Calculated properties

crystal & space group & system & method & remark & defect formation enthalpy ΔH$_f$ [eV] \\
\hline
Ca$_3$Cu$_2$O$_5$ & No. 71 & V$_{\mathrm{Cu}}^{0}$ center, 50-atom cell, from the pure elements & r²SCAN+rVV10 & - & 1.30 \\
NbWSiC3 & P3m1 & neutral W vacancy, 24-atom cell, from the pure elements & PBEsol & - & 3.36 \\
LiAlPb$_2$O$_6$ & No. 146 & V$_{\mathrm{Pb}}^{0}$ center (site 1 of 2), 40-atom cell, from the pure elements & r2SCAN & - & 8.32 \\
TlPdF$_3$ & No. 221 & V$_{\mathrm{Pd}}^{0}$ center, 40-atom cell, from the pure elements & OFR2 & doubtful: it includes the strain energy of another functional's geometry & -0.75 \\
ordered Ba$_{0.5}$Sr$_{0.25}$Ca$_{0.25}$ & No. 216 & Ba$_{\mathrm{Sr}}^{0}$ center, 32-atom cell, from the pure elements & SG4 & - & 0.04 \\
La$_8$GeSe$_7$ & No. 139 & V$_{\mathrm{La}}^{0}$ center (site 3 of 3), 32-atom cell, from the pure elements & SevenNet-l3i5 (machine-learned potential) & - & 2.53 \\
Zn$_7$SeTe$_6$ & No. 160 & Se$_{\mathrm{Te}}^{0}$ center (site 5 of 6), 42-atom cell, from the pure elements & optB88-vdW & doubtful: it includes the strain energy of another functional's geometry & -0.69 \\
TaNb2CN2 & P3m1 & neutral Nb vacancy (site 1 of 4), 48-atom cell, from the pure elements & r2SCAN & - & 3.69 \\
La2Pt4Ga3Al & P-4m2 & neutral Pt vacancy (site 2 of 3), 30-atom cell, from the pure elements & HSE06 & doubtful: it includes the strain energy of another functional's geometry & 1.71 \\
TiAl3 & P63/mmc & neutral Al vacancy, 48-atom cell, Al-rich & r2SCAN & - & 1.25 \\
Ga4AsSb3 & Cm & neutral Ga vacancy (site 4 of 6), 32-atom cell, from the pure elements & WC & doubtful: it includes the strain energy of another functional's geometry & 2.02 \\
MoPd6Zn & P4/mmm & neutral Mo-on-Zn antisite, 32-atom cell, from the pure elements & HSE06 & doubtful: it includes the strain energy of another functional's geometry & 3.06 \\
MgLa$_2$Pd$_2$ & No. 127 & V$_{\mathrm{Pd}}^{0}$ center, 30-atom cell, from the pure elements & r²SCAN+D3(BJ)-ATM & - & 1.80 \\
Y$_6$Si$_2$AsTe$_3$ & No. 2 & V$_{\mathrm{Y}}^{0}$ center (next to 3 Si and 3 Te), 36-atom cell, from the pure elements & SevenNet-0 (machine-learned potential) & - & 3.54 \\
ordered Sn$_{0.5}$Ge$_{0.5}$S$_{0.5}$Se$_{1.5}$ & No. 156 & S$_{\mathrm{Sn}}^{0}$ center (next to 3 S and 3 Se), 36-atom cell, from the pure elements & rVV10 & doubtful: it relaxed to a cell whose proportions differ from the given one's by over 8% & 2.01 \\
Ba$_2$IrO$_4$ & No. 123 & V$_{\mathrm{O}}^{0}$ center, 28-atom cell, from the pure elements & HSE06 & not the ground state; doubtful: it includes the strain energy of another functional's geometry & 3.28 \\